Simulation summary

compound, symmetry, case, functional, work function [eV]
HfPdNi, No. 107, "(110) surface, film thickness 11.6 Å", GGA-PBEsol, 4.24